rev-vdW-DF2 on r2SCAN+rVV10 geometries gives one Ne atom in amorphous SiO2 of ordinary density, built by bond switching (at one cell's bottleneck, centred 2.52 Å from the nearest atom of the undisturbed glass, closest contact Ne to O 2.59 Å) (remark: the same calculation in r2SCAN+rVV10 missed its lab check on average over such films; the glass is a bond-switching model) an energy barrier for permeation from the gas phase to the highest saddle point on the most favourable path through the glass of 0.09 eV and an energy barrier for diffusion along the easiest path through the glass (highest point minus lowest-energy site) of 0.20 eV.
rev-vdW-DF2 on r2SCAN+rVV10 geometries gives one Ar atom in porous organosilicate glass (SiCOH) with a CH3:Si ratio of 2:3 (Si₂₇C₁₈O₄₅H₅₄ model) (at one cell's bottleneck, centred 3.16 Å from the nearest atom of the undisturbed glass, closest contact Ar to H 3.19 Å) (remark: not checked against measurements; the glass is a bond-switching model; the top is approximate, as no saddle converged) an energy barrier for permeation from the gas phase to the highest saddle point on the most favourable path through the glass of -0.09 eV and an energy barrier for diffusion along the easiest path through the glass (highest point minus lowest-energy site) of 0.09 eV.
r2SCAN+rVV10 predicts that one triplet O2 molecule in a-C:H with a hydrogen content of 36 at.% (simulation cell C₉₆H₅₄) (remark: not checked against measurements; the glass is a bond-switching model; the search can miss sites where the gas takes an electron or reacts; in some cells a lower path may be missing, or another electronic state may be lower, or the top is approximate, as no saddle converged) has an overall permeation barrier along the optimal minimum-energy path (MEP) through the glass, referenced to the isolated gas species (5-cell median) of 1.27 eV, a ZPE-corrected permeation barrier (highest point on the lowest-barrier path through the glass, relative to the free gas, median of 5 cells) of 1.32 eV, a migration barrier from the lowest-energy site to the highest saddle point on the most favorable path through the glass, median across 5 simulation cells of 1.33 eV and an activation energy for diffusion with ZPE correction (peak of the most favourable route through the glass, measured from the lowest-energy site, median across 5 cells) of 1.34 eV.
r2SCAN+rVV10 predicts that one CO2 molecule in borophosphosilicate glass with three B and two P to 14 Si (modelled as Si28B6P4O75) (at one cell's bottleneck, in a ring of 5 Si, 1 B, 1 P and 7 O atoms, centred 2.19 Å from the nearest atom of the undisturbed glass, closest contact O to B 2.41 Å) (remark: not checked against measurements; the glass is a bond-switching model) has an energy barrier for permeation from the gas phase to the highest saddle point on the most favourable path through the glass of 0.42 eV, an energy barrier for diffusion along the easiest path through the glass (highest point minus lowest-energy site) of 0.93 eV and a zero-point contribution to the permeation barrier of 0.04 eV.
rev-vdW-DF2 on r2SCAN+rVV10 geometries predicts that one Cl2 molecule in organosilicate glass (SiCOH) with one methyl group to three Si (modelled as Si30C10O55H30) (remark: not checked against measurements; the glass is a bond-switching model; in some cells a lower path may be missing, or the top is approximate, as no saddle converged) has an overall permeation barrier along the optimal minimum-energy path (MEP) through the glass, referenced to the isolated gas species (5-cell median) of 0.52 eV and a migration barrier from the lowest-energy site to the highest saddle point on the most favorable path through the glass, median across 5 simulation cells of 1.05 eV.